DFT results

W2Co3Cu [R-3m, no. 166] by PET-OMat-S (machine-learned potential) => lowest q = 0 optical phonon frequency ν_opt (minus sign if imaginary) -34.13 cm^-1
SrPdPO6 [P312, no. 149] by HSE => lowest q = 0 optical phonon frequency ν_opt (minus sign if imaginary) 123.8 cm^-1
La3BiSe2 [P-3m1, no. 164] by PET-OMat-S (machine-learned potential) => lowest q = 0 optical phonon frequency ν_opt (minus sign if imaginary) 69.14 cm^-1
Co2PdNi6 [C2/m, no. 12] by MACE-MPA-0 (machine-learned potential) => lowest q = 0 optical phonon frequency ν_opt (minus sign if imaginary) 116.4 cm^-1
H8Co3P2O12 [P21/c, no. 14] by CHGNet 0.3.0 (machine-learned potential) => lowest q = 0 optical phonon frequency ν_opt (minus sign if imaginary) 40.06 cm^-1
C14H14B2N2O12Pt [P-1, no. 2], at 3 GPa by r2SCAN+D3(BJ) => lowest q = 0 optical phonon frequency ν_opt (minus sign if imaginary) 43.84 cm^-1
La3AsS3 [P21/m] by r²SCAN => lowest q = 0 optical phonon frequency ν_opt (minus sign if imaginary) 33.16 cm^-1
Al7P2NSb4 [R3m] by PET-OMat-S (machine-learned potential) => lowest q = 0 optical phonon frequency ν_opt (minus sign if imaginary) -129.5 cm^-1